Computed values

Crystal  Symmetry  System  Method  Remark  Result  measured
K4Cu2SbBi  Amm2  Sn substituting for Sb, 1 in 4  mBEEF  doubtful  net spin moment of the cell 0.500 μB; largest spin moment on one atom 0.124 μB  -
Y$_2$PdGa  No. 11  Cu substituting for Pd, 1 in 8  PBEsol  -  density of states within about 0.4 eV of the Fermi level 0.683 states/eV per atom  -
Np2SO  P4/mmm  -  HSE06  -  magnetic moment 2.1 μB/atom  -
SrHI  P4/nmm  sheet, 1 layer  MVS  -  electron affinity 2.3 eV  -
Mg$_4$NbPd$_5$  No. 123  neutral Pd-site vacancy (site 2 of 3), 40-atom cell  rMS-RPBEl  -  density of states within about 0.4 eV of the Fermi level 0.420 states/eV per atom  -
SrSbS$_2$I (010) surface  No. 11  7.9 Å film  HISS  -  calculated band gap 2.9 eV  -
Pt4Cu3Al3  P3m1  (11-20) surface, 4.2 Å film  r2SCAN  -  work function 4.8 eV  -
NiTi (001) surface  No. 62  10.1 Å film  MEAM (force field)  -  surface energy 2.7 J/m2  -
Zr$_2$Sn$_3$S$_7$Se$_3$  No. 8  isolated sheet, 1 layer  HSE06+D3  -  calculated smallest direct gap 1.978 eV  -
ordered ZnS$_{0.125}$Te$_{0.875}$  No. 160  neutral Te-site vacancy (site 4 of 7), 48-atom cell, from the pure elements  r2SCAN  doubtful: the cells may differ in a second way, such as a distortion that only some of them made, so their differences needn't come from the stated change  formation energy 3.5 eV  -
CuNb$_2$Se$_6$  No. 12  isolated sheet, 1 layer  vdW-DF-cx  -  density of states within about 0.2 eV of the Fermi level 0.372 states/eV per atom  -
ordered Ba$_4$Si$_{0.5}$Ge$_{0.5}$Br$_4$  No. 2  -  PBEsol  doubtful: the gap is so narrow that the bands may be inverted  electron effective mass 0.46 m_e  -
VCuAl (100) surface  No. 129  7.6 Å film  r2SCAN  -  work function 3.8 eV  -
Si$_2$C  No. 119  As substituting for Si (next to 4 C), 1 in 20  PBEsol  -  substitution energy 2.9 eV  -
MnCo5Ga4  P4/mmm  (110) surface, 8.0 Å film  r2SCAN  doubtful  work function 4.8 eV  -
Sc$_2$Te$_3$  No. 2  As substituting for Te (4-fold site), 1 in 18  LDA  doubtful: it includes the strain energy of another functional's geometry  substitution energy 1.1 eV  -
RbKMnF$_6$ (110) surface  No. 216  5.9 Å film  vdW-DF-C09  -  electron affinity 4.1 eV  -
Co$_5$BSi$_2$  No. 140  -  r2SCAN  -  lattice constant a 8.550 Å; lattice constant c 4.343 Å; density 7.566 g/cm³; mean distance to the nearest neighbour 2.177 Å; shortest distance between two atoms 2.156 Å  a = 8.62, c = 4.25 Å
Cd$_8$PS$_5$Te$_2$  No. 1  close pair  r2SCAN  doubtful: the moment doesn't fit the electron count, so bands are partly filled on this k-mesh  net spin moment of the cell 0.713 μB; largest spin moment on one atom 0.225 μB  -
CdHg$_2$SeTe$_2$ (100) surface  No. 36  20.2 Å film  LDA  -  ionization potential 5.3 eV  -
ordered Ge$_{1.5}$Si$_{3.5}$C  No. 8  N substituting for C (next to 2 Ge and 2 Si), 1 in 6  r2SCAN  -  density of states within about 0.4 eV of the Fermi level 0.090 states/eV per atom  -
Li2Ba2SbBi  P-6m2  (11-20) surface, 7.4 Å film  LDA  -  work function 3.0 eV  -
Cu$_2$ZnSnSe$_4$  No. 121  Na substituting for Sn, 1 in 4  r2SCAN  doubtful  net spin moment of the cell 0.015 μB; largest spin moment on one atom 0.001 μB  -
CoAg$_3$C$_6$N$_6$  No. 162  neutral Ag-site vacancy, 32-atom cell  LDA  -  net spin moment of the cell 0.993 μB; largest spin moment on one atom 0.229 μB  -
TaMoAs$_2$ (10$\bar{1}$0) surface  No. 164  11.5 Å film  HSE06  -  work function 4.7 eV  -
ZrMo$_2$O$_8$  No. 12  -  evGW0@r2SCAN  -  calculated band gap 4.9 eV  -
InGa2N2As  P3m1  neutral As vacancy, 24-atom cell, from the pure elements  HSE06  doubtful: it includes the strain energy of another functional's geometry  formation energy 1.6 eV  -
BaNiSb  P213  (110) surface, 9.7 Å film  PBEsol  -  surface energy 0.7 J/m2  -
AlZn$_2$SbO$_6$  No. 146  -  r2SCAN  -  formation energy -2.0 eV/atom  -
BaYLiSe$_3$  No. 11  -  mBEEF  -  volume 28 Å³/atom  -
GeBi2Se4  R-3m  sheet, 1 layer  HSE06  -  electron affinity 4.8 eV  -
ordered In$_{0.875}$Ga$_{0.125}$As$_{0.5}$Sb$_{0.5}$  No. 6  Ge substituting for As (site 1 of 4), 1 in 8  SCAN+rVV10  doubtful: it includes the strain energy of another functional's geometry  substitution energy 0.7 eV  -